{"formula": "CaPb2Hf3O9", "sg": "Cmmm", "case": "at 3 GPa", "xc": "vdW-DF-cx", "calculated energy gap [eV]": 2.96}
{"formula": "Sn₃GeO₈", "sg": "#71", "case": "-2.4% biaxial strain in (001), no Poisson relaxation", "xc": "HSE06", "calculated energy gap [eV]": 3.63}
{"formula": "La₈Bi₂Te₄SeS", "sg": "#12", "xc": "r2SCAN", "calculated energy gap [eV]": 0.00}
{"formula": "LuHBrI", "sg": "#164", "xc": "optB88-vdW", "calculated energy gap [eV]": 3.09}